Simulation summary

Q: What does r2SCAN meta-GGA give for rhenium substituting for selenium (site 1 of 2) in ε-indium monoselenide (#187) (on 1 of 16 sublattice sites)?
A: The net spin magnetic moment per cell is 3 μ_B and the largest single-site spin moment (m_max) is 2.527 μ_B.

Task: estimate the SevenNet-l3i5 (machine-learned potential) result for Cs2Ga2As2O (C2/m).
Answer: Voigt–Reuss–Hill shear modulus 9.17 GPa, Young's modulus (Voigt–Reuss–Hill average) 23.74 GPa, Poisson's ratio (Hill) 0.295, polycrystalline longitudinal sound velocity 2.565 km s⁻¹, polycrystalline transverse sound velocity 1.383 km s⁻¹ and Debye temperature from elastic wave velocities 150.9 K

Task: estimate the DFT (PBEsol) result for a (010) surface slab of AcLaS4 (thickness t ≈ 8 Å (ordered-cell indices)).
Answer: electron affinity 2.9 eV

Q: What does r²SCANh give for aluminum substituting for nickel in As2BaNi2O8 (#148) (on 1 of 8 sublattice sites) (remark: doubtful: the moment doesn't fit the electron count, so bands are partly filled on this k-mesh)?
A: The calculated largest spacing between adjacent energy levels near the Fermi level is 3.803 eV, the calculated HOMO-LUMO gap is 0.000 eV, the net spin magnetic moment per cell is 13.25 μ_B and the largest single-site spin moment (m_max) is 1.693 μ_B.

Task: estimate the HSE06 hybrid DFT result for the (100) face of Ir2Pt (#139) (slab thickness = 6.8 Å).
Answer: work function 5.0 eV

Task: estimate the SevenNet-l3i5 (machine-learned potential) result for FeZn2 (#63).
Answer: min. optical phonon freq. at Γ (imag. as negative) 48.12 cm-1

Q: What does DFT (PBEsol) give for the (110) surface of TaFe (Pm-3m) (4.3 Å film)?
A: The total magnetic moment per atom is 0.0 μB/atom.

Q: What does r2SCAN meta-GGA give for a neutral germanium vacancy defect in Ga2GeRh2 (#164) (30-atom cell, μi = μi(pure element))?
A: The defect formation energy is 1.7 eV.

Q: What does DFT (PBEsol) give for NiPd2 (#2)?
A: The total magnetic moment per atom is 0.5 μB/atom.

Q: What does PET-OMat-S (machine-learned potential) give for ordered Ba0.5Sr1.5Cu (#12)?
A: The volume per atom is 39 Å³/atom.

Task: estimate the PET-OMat-S+D3(BJ) (machine-learned potential) result for AlSe (R-3m).
Answer: bulk modulus B 29 GPa

Q: What does PET-OMAD-S (machine-learned potential) give for a neutral silicon vacancy defect (next to 2 C) in Si2C (disilicon carbide) (#119) (54-atom host supercell, Si-rich regime)?
A: The defect formation energy is 0.4 eV.

Task: estimate the DD-r²SCANH result for gallium substituting for aluminum in Cs2AlF5 (cesium pentafluoroaluminate) (#123) (on 1 of 4 sublattice sites).
Answer: calculated largest spacing between adjacent energy levels near the Fermi level 11.41 eV and calculated HOMO-LUMO gap 11.41 eV

Q: What does HSE06 hybrid DFT give for Ni9Ti2Y (#166)?
A: The electronic density of states near the Fermi level (within about 0.4 eV) is 0.658 states/eV per atom.

Q: What does DFT (PBEsol) give for Zn substituting for Ga (5-fold site) in Ca2Pt4AgGa3 (P-4m2) (1 in 12)?
A: The electronic density of states near the Fermi level (within about 0.4 eV) is 0.362 states/eV per atom.

Q: What does DFT (PBEsol) give for SrCa2Ga2 (P4/mbm) (remark: doubtful)?
A: The electronic density of states near the Fermi level (within about 0.4 eV) is 0.773 states/eV per atom.

Task: estimate the MS-B86bl result for BaO6RuSb (#149).
Answer: calculated largest spacing between adjacent energy levels near the Fermi level 0.399 eV and calculated HOMO-LUMO gap 0.399 eV

Q: What does DFT (PBEsol) give for Se3Sn (#11)?
A: The volume per atom is 26 Å³/atom.

Task: estimate the HSE06 hybrid DFT result for the (010) face of Bi2FeO6Sn (#14) (slab thickness = 12.0 Å).
Answer: ionization potential (IP) 5.7 eV

Q: What does r2SCAN meta-GGA give for Sr substituting for K (3-fold site) in K7NbAs4 (Pmn21) (1 in 14)?
A: The net spin magnetic moment per cell is 1 μ_B and the largest single-site spin moment (m_max) is 0.167 μ_B.

Q: What does HSE06 hybrid DFT give for RbCrSe2 (R3m)?
A: The Voigt–Reuss–Hill shear modulus is 29.08 GPa, the Young's modulus (Voigt–Reuss–Hill average) is 72.24 GPa, the second-order elastic constant C11 is 88.75 GPa, the second-order elastic constant C12 is 27.38 GPa, the second-order elastic constant C13 is 23.79 GPa and the second-order elastic constant C33 is 92.85 GPa.

Task: estimate the r²SCAN+rVV10 result for Mn substituting for Mg (4-fold site) in Mg2Mo3O8 (P63mc) (1 in 4).
Answer: net spin magnetic moment per cell 5 μ_B

Task: estimate the mBEEF result for the (11-20) surface of Ba2AuCu (R3m) (11.4 Å film).
Answer: work function 2.6 eV

Q: What does r²SCAN-L give for GeLa3S2 (#164)?
A: The electronic density of states near the Fermi level (within about 0.2 eV) is 0.425 states/eV per atom.

Q: What does PET-OMat-S (machine-learned potential) give for the (100) face of Ca4Rh2Zn3 (#12) (slab thickness = 14.5 Å)?
A: The surface energy γ is 0.4 J/m².

Q: What does HSE06 hybrid DFT give for oxygen substituting for nitrogen (site 1 of 2) in Hf2N2Zr (#160) (on 1 of 14 sublattice sites)?
A: The substitutional energy is -1.4 eV.

Q: What does DFT (PBEsol) give for CuInSe3SnTe (#1)?
A: The heat of formation is -0.3 eV per atom.

Q: What does DFT (PBEsol) give for a (11-20) surface slab of GeLaRh (thickness t ≈ 8 Å (ordered-cell indices))?
A: The work function is 3.9 eV.

Q: What does HSE06 hybrid DFT give for bromine substituting for tellurium (site 1 of 7) in Mo3STe7Ti (#6) (on 1 of 14 sublattice sites)?
A: The electronic density of states near the Fermi level (within about 0.4 eV) is 0.401 states/eV per atom.

Task: estimate the r2SCAN meta-GGA result for Zn substituting for Al in CaAl2B2O7 (R32) (1 in 8).
Answer: net spin magnetic moment per cell 1 μ_B and largest single-site spin moment (m_max) 0.381 μ_B

Q: What does HSE06 hybrid DFT give for a neutral calcium vacancy defect in Ca2Ge3NiPt4 (#115) (simulation box of 30 atoms)?
A: The electronic density of states near the Fermi level (within about 0.4 eV) is 0.454 states/eV per atom.

Q: What does mBEEF give for a neutral hafnium vacancy defect in B33 HfPt (#63) (simulation box of 24 atoms)?
A: The electronic density of states near the Fermi level (within about 0.4 eV) is 0.542 states/eV per atom.